Relaxed structures from a DFT study of the reaction Al-N + HCl → Al-Cl + H-N of one molecule with one Al-N bond in amorphous Al3O3N

They can include metastable forms, forms that only their symmetry keeps from distorting, and reference structures, such as a clean host or a free molecule. Many lattices were held, and may come from another functional. Learned potentials proposed many of the starting structures, and made any amorphous part.

A cell of the film after the reaction (48 Al, 1 Cl, 1 H, 16 N and 48 O atoms), relaxed in r2SCAN+rVV10:
114
Lattice="10.7766 0.1565 -0.1228 0.1554 10.5228 -0.1041 -0.1265 -0.1055 10.3936" pbc="T T T"
O 0.718 7.334 -0.054
Al 1.224 9.189 -0.02
O 10.701 2.139 0.209
O 1.871 0.229 0.545
N 9.887 4.842 0.495
Al 3.415 4.558 0.686
N 5.929 1.488 0.765
Al 10.326 6.601 0.779
Al 7.689 0.811 0.941
N 2.202 3.16 0.942
O 8.959 7.657 1.041
Al 7.254 8.298 1.031
Al 0.47 3.571 1.059
O 10.416 10.073 1.097
O 4.809 9.239 1.168
O 7.285 4.343 1.291
Al 5.812 3.321 1.402
N 3.15 6.286 1.475
Al 4.622 7.422 1.65
Al 10.412 1.228 1.746
O 8.741 1.965 1.779
O 1.914 8.703 1.829
Al 8.914 3.858 1.945
Al 5.068 0.345 1.996
N 7.768 9.841 1.975
N 6.405 7.052 2.145
Al 9.469 9.024 2.067
Al 2.356 10.343 2.236
O 4.372 3.774 2.346
O 3.523 1.058 2.369
O 0.358 6.376 2.467
Al 2.979 2.729 2.624
O 10.571 3.439 2.608
Al 1.942 7.132 2.589
Al 7.123 5.491 2.651
O 0.87 0.814 3.077
O 8.792 5.393 3.144
O 4.406 8.018 3.439
O 9.723 8.241 3.639
O 5.795 0.644 3.685
Cl 6.914 3.33 3.683
Al 7.39 10.175 3.715
Al 10.043 6.46 3.81
Al 6.021 7.576 3.878
O 2.815 10.046 4.13
N 2.138 2.852 4.29
Al 0.387 3.519 4.397
O 2.066 7.355 4.354
H 5.733 5.071 4.505
O 8.884 10.583 4.584
Al 1.788 0.96 4.711
O 0.457 5.257 4.794
N 6.08 5.979 4.831
Al 3.367 8.528 4.765
N 7.033 8.731 4.837
Al 8.961 8.778 5.169
Al 5.644 1.343 5.334
Al 1.868 6.062 5.531
O 3.419 5.193 5.605
O 9.098 6.834 5.634
N 10.129 2.979 5.71
Al 9.008 1.408 5.81
O 4.924 2.888 5.846
Al 3.181 3.373 5.815
O 0.489 0.642 5.886
O 7.241 1.859 6.016
Al 7.502 6.113 6.013
O 4.878 0.034 6.223
Al 4.799 6.103 6.333
O 2.702 1.611 6.399
N 4.184 7.894 6.372
O 10.162 8.935 6.504
Al 5.968 8.968 6.463
O 7.675 4.464 6.587
Al 0.973 2.219 6.847
Al 6.326 3.229 7.001
O 1.771 3.836 6.993
Al 9.342 4.014 6.952
O 6.624 7.21 7.127
N 1.39 6.784 7.166
Al 10.239 7.142 7.222
O 2.299 9.763 7.201
Al 0.537 10.118 7.221
O 9.416 0.723 7.431
O 7.411 9.735 7.368
Al 3.549 0.417 7.521
O 5.312 4.872 7.594
Al 2.705 8.085 7.63
N 10.13 5.357 7.932
Al 1.238 5.126 8.087
Al 9.097 9.631 8.164
O 6.034 1.926 8.331
O 9.054 7.838 8.424
O 0.704 1.7 8.512
O 8.871 3.148 8.537
O 4.896 10.019 8.51
Al 7.38 7.454 8.732
Al 6.481 0.051 8.836
O 0.065 9.678 8.949
O 3.313 1.562 9.034
Al 9.698 1.624 9.014
Al 8.925 4.786 9.289
Al 5.584 5.306 9.333
O 7.382 5.722 9.284
N 2.833 8.314 9.444
O 2.273 5.139 9.508
O 8.208 0.502 9.634
Al 4.855 2.19 9.605
Al 4.697 8.68 9.738
N 6.675 8.78 9.762
Al 1.8 1.623 10.025
O 4.921 6.807 10.027
N 4.862 3.899 10.231
Al 2.34 6.76 10.21

A cell of the film with the gas or its products, at a minimum along the reaction's path (48 Al, 1 Cl, 1 H, 16 N and 48 O atoms), relaxed in r2SCAN+rVV10:
114
Lattice="10.8304 -0.0225 -0.1457 -0.0193 10.6242 0.0151 -0.1452 0.0149 10.4436" pbc="T T T"
Al 6.637 0.955 -0.034
Al 8.249 7.116 -0.05
O 9.556 3.304 0.063
Al 2.177 9.006 0.121
Al 9.037 10.327 0.126
O 6.698 2.798 0.409
Al 0.522 5.93 0.427
O 3.721 8.09 0.353
O 9.246 8.556 0.373
O 7.581 5.423 0.544
Al 1.427 1.019 0.568
O 1.008 7.56 0.673
N 6.588 7.814 0.738
O 5.442 10.498 0.718
Al 5.95 6.06 0.78
O 8.041 0.721 1.186
Al 3.947 0.727 1.464
N 4.357 5.599 1.517
Al 10.654 8.588 1.511
Al 3.846 3.773 1.637
O 1.328 9.663 1.628
Al 10.004 3.631 1.817
O 4.824 2.268 2.004
O 0.209 5.124 1.976
O 2.311 1.484 2.079
Al 6.651 2.826 2.359
Al 6.783 8.057 2.544
O 9.767 9.891 2.494
O 3.834 9.996 2.695
Al 8.195 0.291 2.878
N 8.504 3.589 2.872
O 2.683 3.998 2.943
O 10.541 7.419 2.88
Al 2.3 9.171 3.024
O 0.075 2.599 3.08
Al 4.003 6.474 3.066
O 6.072 4.268 3.224
O 7.774 6.743 3.169
Al 0.956 6.16 3.251
Al 1.806 2.565 3.396
N 2.414 7.345 3.368
O 6.917 1.497 3.499
O 5.235 7.762 3.457
N 6.982 9.607 3.474
Al 5.103 9.592 3.838
Al 7.761 4.998 3.888
Al 9.256 7.218 4.032
Al 10.426 10.071 4.154
O 9.341 0.859 4.318
Al 9.49 2.67 4.266
O 1.4 9.926 4.353
Al 5.213 4.318 4.765
O 9.315 5.64 4.766
N 4.148 5.79 4.813
O 1.089 5.738 5.015
N 9.303 8.754 5.026
Al 6.804 1.684 5.227
O 2.159 2.129 5.184
Al 2.591 6.689 5.185
Al 7.611 9.427 5.194
O 6.683 5.331 5.364
N 4.261 10.261 5.371
N 5.175 2.576 5.535
O 10.616 3.37 5.464
Al 5.628 6.768 5.462
O 8.015 2.901 5.606
Al 3.72 1.4 5.744
O 6.317 8.382 5.84
Al 10.571 5.147 6.006
Al 2.352 9.766 5.992
N 7.063 0.205 6.346
H 5.288 2.855 6.52
N 2.698 7.995 6.471
Al 1.01 2.649 6.629
Al 10.121 8.658 6.614
O 0.671 9.808 6.674
Al 5.512 9.774 6.747
O 5.238 6.626 7.186
N 10.661 6.981 7.152
O 3.018 0.691 7.254
Al 8.124 3.47 7.274
O 9.295 4.75 7.336
Cl 3.846 3.989 7.611
O 1.169 4.028 7.74
Al 8.172 0.391 7.809
O 0.365 1.527 7.821
Al 4.004 7.698 7.788
O 9.407 9.773 7.785
Al 1.463 7.622 7.877
O 8.732 2.059 8.194
Al 9.369 6.248 8.203
Al 6.284 5.838 8.318
N 4.784 9.286 8.441
Al 0.261 10.462 8.411
N 6.815 4.059 8.508
O 7.725 6.884 8.591
O 2.793 6.84 8.723
Al 3.84 0.325 8.812
O 1.259 9.04 8.948
O 5.261 1.47 9.016
Al 10.307 2.181 9.239
Al 5.205 3.221 9.29
Al 2.088 3.807 9.3
O 7.513 10.569 9.39
O 5.082 5.966 9.614
O 9.678 6.097 9.913
N 10.489 0.461 10.006
O 1.066 2.654 10.162
Al 7.785 3.921 10.152
N 2.805 0.202 10.317
O 3.692 3.461 10.265
O 1.859 5.248 10.306
Al 3.364 6.307 10.35
Al 5.143 8.92 10.361

A cell of the film after the reaction (48 Al, 1 Cl, 1 H, 16 N and 48 O atoms), relaxed in r2SCAN+rVV10:
114
Lattice="10.8304 -0.0225 -0.1457 -0.0193 10.6242 0.0151 -0.1452 0.0149 10.4436" pbc="T T T"
Al 6.642 0.941 -0.007
Al 8.241 7.111 -0.034
O 9.57 3.309 0.09
Al 2.168 8.998 0.12
Al 9.02 10.298 0.085
O 3.706 8.078 0.345
O 6.749 2.781 0.429
Al 0.516 5.946 0.448
O 9.236 8.548 0.4
Al 1.413 0.968 0.63
O 7.582 5.426 0.564
O 0.992 7.58 0.68
N 6.577 7.811 0.74
O 5.442 10.476 0.734
Al 5.946 6.057 0.777
O 8.062 0.675 1.176
Al 3.955 0.707 1.473
N 4.35 5.598 1.503
Al 10.645 8.612 1.532
Al 3.869 3.773 1.61
O 1.326 9.678 1.635
Al 10.034 3.642 1.84
O 4.841 2.267 1.968
O 0.217 5.143 1.996
O 2.325 1.451 2.122
Al 6.727 2.872 2.34
Al 6.763 8.085 2.542
O 9.783 9.898 2.543
O 3.842 9.991 2.719
Al 8.228 0.284 2.878
N 8.54 3.631 2.894
O 2.716 3.967 2.928
O 10.53 7.437 2.891
Al 2.3 9.182 3.036
O 0.095 2.616 3.114
Al 3.995 6.472 3.057
O 6.092 4.314 3.183
O 7.766 6.778 3.159
Al 0.942 6.192 3.259
Al 1.828 2.556 3.424
N 2.41 7.353 3.364
O 7.013 1.529 3.455
O 5.229 7.761 3.469
N 6.967 9.63 3.488
Al 7.746 5.035 3.869
Al 5.086 9.583 3.886
H 4.907 2.155 4.004
Al 9.233 7.26 4.03
Al 10.438 10.089 4.21
Al 9.503 2.687 4.291
O 9.365 0.879 4.357
O 1.405 9.92 4.368
Al 5.199 4.316 4.751
O 9.28 5.684 4.77
N 4.136 5.794 4.799
N 5.038 2.451 4.992
O 1.071 5.756 5.014
N 9.285 8.773 5.05
Al 6.773 1.701 5.19
O 2.116 2.116 5.223
Al 2.587 6.692 5.185
Al 7.593 9.447 5.207
O 6.668 5.331 5.35
N 4.23 10.26 5.416
O 10.609 3.404 5.52
Al 5.615 6.771 5.452
O 7.966 2.911 5.634
Al 3.702 1.448 5.817
O 6.301 8.392 5.845
Al 10.523 5.198 5.97
Al 2.354 9.773 6.007
N 7.026 0.235 6.346
N 2.681 7.99 6.479
Al 10.109 8.669 6.632
Al 1.026 2.661 6.666
O 0.652 9.834 6.671
Al 5.49 9.777 6.764
O 5.229 6.615 7.177
N 10.647 6.983 7.153
O 2.994 0.685 7.299
Al 8.131 3.469 7.296
Cl 4.147 3.721 7.296
O 9.331 4.738 7.358
Al 8.148 0.404 7.806
O 1.397 3.966 7.79
Al 3.994 7.679 7.791
O 9.394 9.788 7.797
O 0.344 1.554 7.862
Al 1.457 7.604 7.878
O 8.718 2.057 8.23
Al 9.367 6.245 8.218
Al 6.287 5.844 8.313
Al 0.261 10.473 8.415
N 6.852 4.081 8.534
N 4.77 9.27 8.453
O 7.727 6.889 8.598
O 2.781 6.798 8.714
Al 3.838 0.311 8.838
O 1.258 9.035 8.938
O 5.275 1.436 9.054
Al 5.236 3.195 9.184
Al 10.295 2.158 9.292
Al 2.068 3.765 9.403
O 7.49 10.549 9.379
O 5.082 5.978 9.601
O 9.676 6.096 9.926
N 10.487 0.429 10.022
O 3.723 3.498 10.165
Al 7.8 3.928 10.171
N 2.8 0.194 10.338
O 1.046 2.626 10.259
Al 3.362 6.294 10.341
O 1.85 5.24 10.353
Al 5.134 8.908 10.361

A cell of the film after the gas was taken out (48 Al, 16 N and 48 O atoms), relaxed in r2SCAN+rVV10:
112
Lattice="10.8304 -0.0225 -0.1457 -0.0193 10.6242 0.0151 -0.1452 0.0149 10.4436" pbc="T T T"
Al 8.244 7.119 -0.068
Al 6.643 0.908 0.002
O 9.564 3.309 0.095
Al 2.172 8.988 0.099
Al 9.045 10.321 0.237
O 3.708 8.079 0.336
O 6.72 2.791 0.366
Al 0.522 5.89 0.408
O 9.259 8.529 0.354
O 7.57 5.433 0.525
Al 1.414 0.981 0.585
Al 5.943 6.088 0.74
O 1.017 7.52 0.656
N 6.589 7.828 0.73
O 5.429 10.463 0.727
O 8.007 0.751 1.24
Al 3.939 0.693 1.457
N 4.365 5.595 1.478
Al 10.663 8.556 1.482
Al 3.888 3.787 1.607
O 1.329 9.634 1.608
O 4.829 2.265 1.892
Al 9.996 3.628 1.859
O 0.19 5.127 1.971
O 2.305 1.444 2.083
Al 6.638 2.819 2.412
O 9.75 9.902 2.421
Al 6.762 8.069 2.54
O 3.834 9.977 2.702
Al 8.14 0.336 2.937
N 8.484 3.576 2.896
O 2.68 3.976 2.864
O 10.534 7.427 2.869
Al 2.301 9.149 3.015
O 0.084 2.633 3.134
Al 4.007 6.427 3.065
O 7.757 6.743 3.129
Al 0.955 6.173 3.223
O 6.024 4.254 3.263
N 2.423 7.325 3.34
Al 1.829 2.547 3.393
O 5.234 7.738 3.485
N 6.965 9.608 3.487
O 6.862 1.51 3.58
Al 7.704 5.002 3.868
Al 5.092 9.599 3.867
Al 9.225 7.233 3.997
Al 10.415 10.067 4.087
O 9.356 0.86 4.292
Al 9.5 2.675 4.336
O 1.378 9.895 4.33
O 9.273 5.646 4.725
N 4.125 5.765 4.811
Al 5.192 4.273 4.882
O 1.061 5.761 4.985
N 9.293 8.768 4.994
O 2.166 2.055 5.144
Al 2.585 6.686 5.174
Al 7.598 9.449 5.215
Al 6.671 1.769 5.332
O 6.691 5.363 5.363
Al 5.606 6.777 5.418
N 4.254 10.268 5.394
O 10.688 3.392 5.546
O 8.05 2.879 5.625
N 5.111 2.653 5.683
Al 3.776 1.462 5.786
Al 10.511 5.192 5.911
O 6.316 8.376 5.859
Al 2.358 9.805 5.976
N 7.05 0.213 6.374
N 2.68 8.01 6.45
Al 1.15 2.593 6.628
Al 10.12 8.692 6.581
O 0.674 9.841 6.676
Al 5.504 9.775 6.753
O 5.182 6.573 7.142
N 10.645 6.989 7.108
O 2.978 0.699 7.259
Al 8.127 3.462 7.279
O 9.37 4.711 7.363
O 1.94 3.765 7.656
O 0.314 1.588 7.847
Al 1.444 7.65 7.845
Al 3.982 7.674 7.767
O 9.4 9.787 7.766
Al 8.142 0.379 7.852
Al 9.372 6.254 8.18
O 8.673 2.064 8.268
Al 6.269 5.862 8.28
N 4.764 9.263 8.433
Al 0.241 10.487 8.403
N 6.8 4.088 8.49
O 7.725 6.88 8.563
O 2.748 6.829 8.699
Al 3.822 0.306 8.794
O 1.226 9.044 8.944
O 5.278 1.411 9.018
Al 10.273 2.158 9.288
Al 5.378 3.125 9.328
Al 2.161 3.71 9.365
O 7.537 10.529 9.453
O 5.073 6.056 9.57
O 9.679 6.074 9.887
N 10.473 0.449 10.029
O 3.813 3.531 10.066
Al 7.812 3.939 10.149
O 1.056 2.64 10.201
N 2.798 0.195 10.307
O 1.863 5.192 10.294
Al 3.347 6.304 10.316
Al 5.132 8.901 10.338

A cell of the film after the reaction (48 Al, 1 Cl, 1 H, 16 N and 48 O atoms), relaxed in r2SCAN+rVV10:
114
Lattice="10.8523 -0.1464 0.0521 -0.1467 10.4098 0.0056 0.0527 0.005 10.5906" pbc="T T T"
Al 7.224 9.161 0.043
Al 7.704 1.584 0.117
Al 4.648 2.657 0.054
O 4.068 1.024 0.337
Al 2.429 0.294 0.455
N 0.402 4.099 0.479
O 9.289 2.171 0.618
O 5.586 9.598 0.658
Al 3.157 7.46 0.81
N 0.874 1.129 0.886
Al 2.068 4.431 0.924
N 4.838 6.597 0.859
Al 0.582 7.091 0.937
Al 10.055 10.251 1.071
N 9.716 6.186 1.196
O 7.711 8.104 1.37
O 5.111 3.402 1.596
N 2.941 9.279 1.633
N 2.05 6.204 1.728
N -0.035 8.77 1.738
O 7.168 1.665 1.823
Al 6.173 7.363 1.871
Al 10.208 4.5 1.951
Al 4.966 5.145 2.004
Al 9.249 7.661 2.161
Al 4.666 9.837 2.21
Al 8.877 2.092 2.377
O 8.525 3.89 2.351
O 9.261 0.254 2.513
Al 1.126 2.169 2.512
O 2.236 3.54 2.488
O 6.573 5.793 2.544
Al 5.85 2.265 2.799
Al 1.456 9.399 2.852
O 5.538 8.487 3.104
O 10.413 2.59 3.155
O 5.194 0.716 3.399
O 3.95 5.205 3.433
Al 2.053 5.314 3.434
O 1.509 0.745 3.453
Al 7.491 4.682 3.503
O 0.215 5.067 3.476
O 8.717 8.02 3.842
Al 8.676 9.79 3.96
N 6.169 3.486 4.166
O 7.675 0.515 4.626
O 8.778 5.263 4.57
N 1.504 9 4.648
Al 10.119 3.887 4.736
Al 4.483 4.122 4.714
Al 5.609 7.972 4.791
O 6.706 6.664 5.041
Al 0.853 0.374 5.083
O 8.645 2.834 5.082
Al 5.887 0.385 5.22
O 3.38 2.916 5.179
Al 8.528 6.858 5.204
O 9.846 10.091 5.221
N 2.013 5.928 5.276
O 3.998 7.851 5.359
O 0.119 2.028 5.569
Al 9.165 1.233 5.655
Al 7.022 3.027 5.736
Al 1.117 7.533 5.662
Al 2.985 9.283 5.798
O 4.157 0.321 5.867
O 6.185 9.188 5.908
O 4.796 5.192 6.068
Al 3.537 6.415 6.329
O 10.251 7.224 6.26
O 6.326 1.608 6.466
Al 3.143 1.869 6.532
N 10.583 4.288 6.623
O 1.857 0.527 6.652
Al 1.559 4.775 6.656
Al 6.378 5.885 6.66
O 8.162 6.557 6.975
H 8.061 4.145 7.185
N 7.041 4.192 7.163
N 2.11 8.288 7.197
Al 0.081 2.631 7.273
O 9.095 1.523 7.373
O 1.915 3.156 7.382
Al 9.706 5.665 7.401
O 5.549 7.14 7.603
Al 9.479 8.136 7.716
Al 6.444 8.789 7.717
O 8.196 9.316 7.667
N 2.687 5.647 7.906
O 4.181 2.405 7.976
Al 1.463 9.821 8.035
Al 5.721 1.542 8.115
O 10.599 9.406 8.298
Al 9.463 0.254 8.55
Al 3.472 4.076 8.535
O 5.445 10.211 8.471
Al 2.529 7.291 8.684
O 0.094 1.728 8.844
O 9.782 6.769 8.863
Al 6.674 4.166 9.035
O 5.052 4.888 9.017
Cl 9.181 4.006 9.155
O 6.737 8.095 9.419
O 2.561 10.148 9.376
Al 5.544 6.671 9.564
O 4.009 7.959 9.564
N 6.391 2.4 9.67
Al 4.38 9.746 9.825
O 7.181 5.642 9.94
Al 8.883 5.984 10.208
O 1.646 7.498 10.165
N 8.73 -0.042 10.276
O 3.22 3.65 10.294
Al 0.117 2.48 10.437

A cell of the film after the reaction (48 Al, 1 Cl, 1 H, 16 N and 48 O atoms), relaxed in r2SCAN+rVV10:
114
Lattice="10.7766 0.1565 -0.1228 0.1554 10.5228 -0.1041 -0.1265 -0.1055 10.3936" pbc="T T T"
N 5.038 4.109 -0.087
O 0.677 7.479 -0.039
O 10.521 2.127 0.384
Al 0.66 9.393 0.352
O 1.772 0.183 0.524
N 9.709 4.853 0.611
Al 3.354 4.627 0.662
N 5.891 1.606 0.841
Al 10.271 6.628 0.773
N 2.093 3.249 0.948
Al 7.635 0.961 1.078
Al 0.338 3.565 1.073
O 8.993 7.762 1.083
Al 7.25 8.256 1.081
O 4.792 9.241 1.087
N 3.115 6.379 1.375
O 10.265 10.248 1.437
Al 5.634 3.363 1.51
Al 4.663 7.394 1.644
O 1.72 8.759 1.883
Al 5.048 0.361 1.956
Al 10.324 1.429 2.035
N 7.637 9.873 1.994
O 8.604 2.022 2.117
O 3.506 1.14 2.196
Al 8.826 3.913 2.167
O 7.044 4.082 2.165
N 6.44 7.046 2.204
Al 9.328 9.079 2.224
Al 2.383 10.373 2.191
O 4.238 3.854 2.406
O 0.317 6.323 2.441
Al 1.894 7.124 2.51
Al 2.882 2.767 2.586
O 10.529 3.392 2.685
O 0.984 0.903 3.071
Al 6.967 5.547 3.115
O 8.739 5.341 3.34
O 4.381 8.035 3.382
O 5.788 0.786 3.637
O 9.714 8.204 3.689
Al 7.352 10.272 3.737
Al 10.047 6.422 3.832
Al 5.967 7.631 3.939
O 3.026 10.134 3.952
O 2.141 7.172 4.216
N 2.164 2.881 4.289
Al 0.389 3.466 4.483
Al 2.005 1.03 4.635
O 8.917 10.584 4.575
N 6.212 5.961 4.75
Al 3.28 8.535 4.71
O 0.432 5.206 4.797
N 7.015 8.823 4.825
Al 8.867 8.724 5.164
Al 5.631 1.399 5.284
Al 1.863 5.99 5.471
O 4.962 2.992 5.622
O 3.418 5.174 5.561
O 0.661 0.75 5.725
O 9.136 6.811 5.658
Al 8.946 1.437 5.824
N 10.12 2.934 5.755
Al 3.206 3.392 5.764
O 7.227 1.963 5.872
Al 7.534 6.09 5.996
O 2.057 8.869 5.963
Al 4.87 6.018 6.102
N 4.378 7.835 6.245
O 5.014 0.08 6.272
Al 0.724 9.796 6.424
O 2.881 1.644 6.453
Al 6.028 8.949 6.455
O 10.129 8.898 6.458
O 7.706 4.458 6.603
Al 6.258 3.353 6.873
O 1.789 3.782 6.926
Al 1.008 2.141 6.953
Al 9.33 3.911 7.033
O 6.793 7.234 7.138
N 1.4 6.629 7.158
Al 10.271 6.976 7.205
Al 2.792 7.938 7.314
O 9.472 0.735 7.376
O 7.513 9.725 7.396
O 5.324 4.926 7.534
Al 4.063 0.867 7.66
N 10.143 5.255 8.002
Al 9.262 9.585 7.977
O 5.643 2.084 8.077
Al 1.247 4.991 8.075
Cl 1.995 10.304 8.094
O 9.197 7.794 8.396
O 8.79 3.064 8.584
O 5.039 10.117 8.649
O 0.62 2.094 8.696
Al 7.538 7.38 8.728
Al 6.811 10.326 8.897
Al 9.692 1.487 9.102
O 3.369 1.717 9.214
N 3.112 8.118 9.175
Al 8.907 4.675 9.328
Al 5.601 5.342 9.292
O 7.412 5.669 9.312
O 10.372 10.086 9.251
O 2.252 5.17 9.501
H 2.65 8.982 9.456
Al 4.946 2.294 9.681
Al 4.881 8.596 9.703
O 7.968 0.758 9.757
N 6.794 8.664 9.768
Al 1.787 1.675 10.072
Al 2.259 6.818 10.142
O 5.039 6.798 10.101

A cell of the film after the gas was taken out (48 Al, 16 N and 48 O atoms), relaxed in r2SCAN+rVV10:
112
Lattice="10.7766 0.1565 -0.1228 0.1554 10.5228 -0.1041 -0.1265 -0.1055 10.3936" pbc="T T T"
Al 1.248 9.206 -0.072
O 0.767 7.32 -0.04
O 10.564 2.153 0.273
O 1.801 0.276 0.566
N 9.726 4.833 0.592
Al 3.387 4.615 0.725
N 5.925 1.533 0.757
Al 10.337 6.589 0.766
Al 7.677 0.872 1.026
N 2.117 3.229 0.986
O 8.953 7.622 1.039
O 10.394 10.061 1.044
Al 0.358 3.564 1.113
Al 7.239 8.211 1.102
O 4.762 9.251 1.157
Al 5.675 3.318 1.463
N 3.191 6.375 1.492
Al 10.357 1.194 1.765
O 1.91 8.728 1.828
Al 4.543 7.573 1.917
Al 5.03 0.368 1.951
O 8.698 1.96 1.971
Al 9.466 9.007 2.024
N 7.765 9.823 1.954
Al 8.857 3.912 2.148
O 7.067 4.036 2.167
N 6.328 7.055 2.207
Al 2.327 10.367 2.24
O 3.495 1.096 2.316
O 4.289 3.768 2.41
O 0.349 6.342 2.469
Al 2.895 2.734 2.646
Al 1.906 7.166 2.607
O 10.538 3.488 2.689
O 0.81 0.809 3.095
Al 6.928 5.536 3.089
O 8.712 5.379 3.315
O 5.864 0.745 3.572
O 4.385 8.158 3.614
O 9.736 8.238 3.603
Al 7.441 10.231 3.688
Al 10.036 6.449 3.834
Al 6.004 7.649 3.99
O 2.829 10.118 4.07
N 2.097 2.799 4.333
O 2.039 7.403 4.379
Al 0.372 3.514 4.471
O 8.792 0.089 4.676
Al 1.75 0.957 4.698
N 6.197 5.96 4.74
O 0.461 5.251 4.805
N 7.08 8.824 4.84
Al 3.241 8.674 4.994
Al 8.973 8.778 5.119
Al 5.658 1.357 5.219
O 3.38 5.17 5.489
Al 1.859 6.069 5.52
O 4.928 2.924 5.565
O 9.165 6.836 5.632
Al 8.993 1.436 5.824
O 7.239 1.968 5.829
N 10.147 2.964 5.768
Al 3.184 3.372 5.774
O 0.571 0.67 5.983
Al 7.549 6.115 5.958
Al 4.836 6.006 6.086
O 5 0.047 6.197
N 4.332 7.8 6.375
O 2.824 1.627 6.543
Al 6.038 8.927 6.474
O 10.137 8.926 6.472
O 7.708 4.471 6.558
O 2.279 9.323 6.606
Al 6.258 3.326 6.793
Al 1.042 2.198 6.941
O 1.806 3.831 6.998
Al 9.338 3.989 6.999
O 6.793 7.21 7.119
Al 0.696 9.897 7.058
N 1.41 6.706 7.194
Al 10.262 7.079 7.24
O 9.345 0.77 7.45
O 5.297 4.835 7.44
O 7.453 9.691 7.441
Al 4.082 0.839 7.601
Al 2.808 7.964 7.586
O 5.631 2.06 8.032
N 10.134 5.317 8.004
Al 9.205 9.61 8.03
Al 1.261 5.082 8.126
O 9.131 7.84 8.466
O 0.69 1.847 8.625
O 8.791 3.134 8.569
O 4.991 10.073 8.583
Al 7.456 7.382 8.74
O 0.177 9.687 8.814
Al 6.745 10.23 8.946
Al 9.681 1.639 9.02
O 3.355 1.612 9.177
Al 5.504 5.314 9.173
Al 8.879 4.75 9.327
O 7.325 5.663 9.311
N 2.765 8.439 9.371
Al 4.915 2.273 9.624
O 2.294 5.146 9.553
O 4.676 6.78 9.619
O 8.134 0.511 9.714
Al 4.643 8.628 9.707
N 6.632 8.589 9.822
Al 1.814 1.677 10.073
Al 2.458 6.816 10.168
N 4.914 3.977 10.287

A cell of the film after the reaction (48 Al, 1 Cl, 1 H, 16 N and 48 O atoms), relaxed in r2SCAN+rVV10:
114
Lattice="10.8304 -0.0225 -0.1457 -0.0193 10.6242 0.0151 -0.1452 0.0149 10.4436" pbc="T T T"
O 9.468 3.242 0.074
Al 8.338 7.065 0.067
Al 2.128 8.957 0.143
Al 9.041 10.348 0.258
O 3.71 8.077 0.414
Al 5.311 8.831 0.436
Al 1.372 1.141 0.489
O 7.578 5.323 0.541
Al 0.562 5.829 0.472
O 9.302 8.557 0.542
O 6.812 2.631 0.649
O 1.037 7.472 0.68
Al 5.989 6.012 0.826
O 5.41 10.541 0.765
N 6.674 7.734 0.985
Al 3.774 0.706 1.402
O 8.235 0.625 1.508
N 4.383 5.503 1.515
O 4.601 2.223 1.748
Al 10.77 8.447 1.678
O 1.431 9.532 1.708
Al 9.815 3.564 1.841
O 0.122 4.985 1.963
O 2.144 1.47 2.058
Al 4.046 3.824 2.211
Al 6.616 2.678 2.492
O 3.95 9.996 2.68
Al 6.913 7.945 2.777
O 9.996 9.623 2.842
O 2.446 4.099 2.937
O 10.736 2.535 2.955
N 8.33 3.504 3.023
O 10.743 7.209 2.993
Al 4.105 6.381 3.116
Al 2.45 9.058 3.072
Al 8.503 10.571 3.057
Al 1.136 5.846 3.218
O 8.06 6.682 3.229
Al 1.643 2.568 3.344
O 5.513 3.857 3.317
N 2.52 7.219 3.356
O 5.486 7.359 3.573
N 7.026 9.572 3.6
Al 5.326 10.465 3.736
O 6.345 1.399 3.765
Al 8.021 5.03 4.035
Al 9.493 7.137 4.187
Al 9.461 2.538 4.384
O 1.573 9.78 4.431
O 9.386 0.731 4.464
Al 10.601 9.945 4.55
N 4.124 5.647 4.871
O 2.142 2.182 5.023
Al 5.254 4.26 5.025
O 9.453 5.548 4.961
O 1.141 5.561 5.008
O 6.732 5.305 5.197
Al 2.59 6.539 5.154
N 9.216 8.625 5.225
N 4.266 0.046 5.26
Al 5.623 6.743 5.327
Al 7.498 9.326 5.372
Al 6.599 1.73 5.519
O 7.987 2.815 5.641
O 10.625 3.18 5.55
Al 3.672 1.722 5.806
O 6.039 8.403 5.928
Al 2.481 9.626 6.025
N 5.168 2.799 6.163
Al -0.052 4.96 6.284
N 2.729 7.798 6.443
N 6.967 0.16 6.479
O 0.593 9.762 6.594
Al 1.178 2.524 6.656
Al 5.242 9.922 6.659
Al 10.058 8.541 6.792
O 5.346 6.263 7.094
Al 8.199 3.415 7.285
O 2.821 1.85 7.385
N -0.114 6.926 7.403
O 1.281 4.162 7.473
O 9.443 4.597 7.487
Al 4.073 7.284 7.642
N 3.578 9.975 7.608
O 0.292 1.482 7.819
Al 8.107 0.337 7.913
Al 1.506 7.573 7.899
O 9.36 9.719 7.911
Al 5.142 3.126 8.102
O 8.697 1.995 8.211
Al 9.448 6.129 8.295
N 6.826 3.986 8.44
Al 6.369 5.782 8.415
H 3.352 9.332 8.367
Al 0.196 10.446 8.461
Al 3.492 0.843 8.712
O 7.823 6.79 8.663
Cl 5.746 8.7 8.691
O 2.848 6.837 8.77
O 5.19 1.499 8.918
O 3.8 3.855 8.92
O 1.209 9.008 8.943
Al 2.078 3.904 9.049
Al 10.242 2.178 9.226
O 7.538 0.08 9.556
O 5.157 6.119 9.648
N 10.469 0.485 10.049
O 1.078 2.722 9.973
O 9.713 6.065 10.01
Al 7.64 3.773 10.165
N 2.71 0.251 10.263
Al 6.286 1.073 10.336
O 1.894 5.177 10.288
Al 3.421 6.195 10.353
